CsPt2Cd3 in Cmcm by DFT-r2SCAN → shear modulus 15 GPa, Young's modulus 41 GPa
In2 Li1 Pd1 in Fm-3m by r²SCAN+rVV10 → shear modulus 35 GPa, Young's modulus 93 GPa
Al2 Ge1 Mg1 N4(102) surface in I-42m by DFT-r2SCAN → ionization potential 5.1 eV
Au1 Be2 Cu2(001) surface in I4/mmm, sites: 2 by RPA, on RPBE's structures → adsorption energy of CO in the RPA -0.61 eV
Be1 Co3 U2 in P6₃/mmc by DFT-PBEsol → energy of formation -0.3 eV per atom
Al1 Be1 Cu1 N5 P1 Si1(130) surface in C222₁ by DFT-r2SCAN → surface energy 2.2 J/m²
Ag1 Al2 Au1 O4 in P-6m2 by DFT-r2SCAN → volume 11 Å³ per atom
Se1 Sn1 Sr4 Te1 in I2₁2₁2₁ by r²SCAN+rVV10 → density 4.68 g/cm³, energy above competing phases 99 meV/atom, cohesive energy 3.85 eV/atom